Simulation summary

formula	system	theory	remark	energy of the proposed path's top less that on the clean surface, both relative to the gas [eV]
the reaction IrCp(CO)2* → Ir(CO)2* + (Cp)* on Ir(111) precovered with 5.6 NH per nm²	1.61 nm² cell	rev-vdW-DF2	this method missed its lab check on clean surfaces' barriers; the layer has a lower arrangement that the search missed; the barrier may be too high, as the path starts above the reactants' lowest state; counts from the reactant's rearranged layer; the top may be too high, as its layer is in a higher form than the reactant's; the search may have missed a lower arrangement of the layer; no saddle was found on the path; it binds differently on the clean surface	3.32